Compound	Space group	Theory	low-frequency dielectric constant
caesium uranate (Cs2UO4)	Cmmm	r²SCAN	8